{"formula": "silver", "sg": "Fm-3m", "case": "Re_Ag at the 1/2⟨110⟩ edge dislocation, 1/2⟨110⟩(111) slip system, dislocation line along ⟨112⟩, one defect every 9.9 Å along the dislocation", "xc": "DFT-PBEsol", "distance between Re and its closest neighboring atom in the bulk [Å]": 2.83, "q_Löwdin(Re), bulk [e]": -0.42}